## h-HoMnO3
RPBE results
shear modulus of a randomly oriented polycrystal: 66.2 GPa
polycrystalline elastic modulus E: 171 GPa
effective isotropic Poisson ratio: 0.289
elastic tensor component C11: 187 GPa
elastic tensor component C12: 80.0 GPa
elastic tensor component C13: 108 GPa